DFT results

pristine ruthenium (0001) substrate, surface Ru atom (bonded to 9 Ru, and to Mo of the adsorbate; level with the adsorbate-free surface's top heavy atom) beside the adsorbed product of the step MoCl4* → MoCl3* + Cl* (earlier: MoCl5 dissociates at its bond to Cl), coverage = 0.99/nm2 by r2SCAN+rVV10 (remark: the product may have lower forms) → Ru-Ru bond length (min) 2.60 Å, largest bond length d(Ru–Ru) 2.86 Å, substrate–adsorbate bond distance d(Ru–Mo) 2.18 Å